Computed values

compound & case & method & remark & initial-state O 1s core-level binding energy shift relative to the O average in the defect-free film [eV] & initial-state O 1s core-level shift (CLS) from the same atom's binding energy in the pristine structure [eV] \\
\hline
InGaZnO4 quenched into the amorphous state at 270 K ps⁻¹ & O atom (bonded to 1 In and 2 Zn; to 1 In, 1 Ga and 2 Zn without the defect; 2.90 Å from the defect) at an O vacancy (charge 0; the missing O was bonded to 1 In, 1 Ga and 1 Zn; nearest metals Ga at 1.6 Å, In at 2.4 Å, Zn at 2.5 Å, Zn at 2.8 Å and In at 3.0 Å) & r2SCAN & not checked against measurements; a learned potential made the glass; it may ionize in a larger cell; with the core hole its sign may differ & -0.17 & -0.04 \\